DFT results

| formula | symmetry | system | theory | volume [Å³ per atom] |
|---|---|---|---|---|
| Pt5LiAg2 | I4/mmm | (001) in-plane biaxial strain of +3% | r²SCAN | 15.6 |